Ba6HfO8 (Fm-3m), at 1 GPa | GLLB-SC | computed band gap: 5.69 eV
CaY2SnO6 (R3), +3% biaxial strain in the (10-10) plane | r2SCAN | computed band gap: 4.02 eV
alpha-GeSe (Pnma), -1.5% biaxial strain in the (001) plane | optB86b-vdW | computed band gap: 0.74 eV; vs measured: unstrained GeSe (orthorhombic, Pnma): band gap = 1.16 eV
BaHBrCl (Pm), at 1 gigapascals | optB88-vdW | computed band gap: 5.13 eV
NiZn$_2$ (P-3m1) | HSE06 | computed band gap: 0.00 eV
Ga$_3$B$_2$NP$_4$ (R3m) | PBEsol+D3(BJ) | computed band gap: 0.00 eV
TaCu$_3$ (Pm-3m), cell parameters taken from TaCo$_3$ | WC | computed band gap: 0.00 eV
NbNi$_8$ (I4/mmm) | r2SCAN | computed band gap: 0.00 eV
CaCuTeF (P4/nmm) | LDA | computed band gap: 2.02 eV
2H-CuAlO$_2$ (P6$_3$/mmc) | PBEsol+DMFT | computed band gap: 4.03 eV
Ta$_3$Mo$_2$Co (P4/mmm) | PBEsol | computed band gap: 0.00 eV
Rb$_2$KInBr$_4$ (P2/m) | sX-LDA | computed band gap: 3.42 eV
BaCa$_2$S$_3$ (Immm) | HSE06 | computed band gap: 2.89 eV
ZnTiO$_3$ (Pnma), cell parameters taken from ZnZrO$_3$ | M11 (remark: doubtful: a control may not isolate what it is meant to, or may not be quite as described) | computed band gap: 9.08 eV; vs measured: unstrained ZnTiO3 (R-3): band gap = 3.1 eV
CsRbScInO$_4$ (P2/m), cell parameters taken from CsRbTlInO$_4$ | DD-RSH-CAM | computed band gap: 4.99 eV
Sr3Ag2Mg2P4 (P-3m1) | HSE06 | computed band gap: 0.85 eV
Ga3Al2AsSb4 (R3m), -1.6% uniaxial strain along [0001] | HSE06 | computed band gap: 0.21 eV
Mn$_4$STe$_3$ (R3m) | PBEsol+DMFT (remark: not the ground state) | computed band gap: 2.04 eV
Ti$_5$Ge (Cmmm) | LDA (VWN) | computed band gap: 0.00 eV
HfNb$_2$Mo$_3$ (Cmmm) | r2SCAN+D3(BJ)+SOC | computed band gap: 0.00 eV
In$_2$Bi$_2$Te$_5$ (P-3m1) | LDA | computed band gap: 0.00 eV
Ti$_2$CuSn (P4/mmm) | PBEsol | computed band gap: 0.00 eV
PbCl$_3$ (Fm-3m) | HSE06 | computed band gap: 1.04 eV
Ba2Lu2O5 (P4/mmm) | r2SCAN | computed band gap: 2.36 eV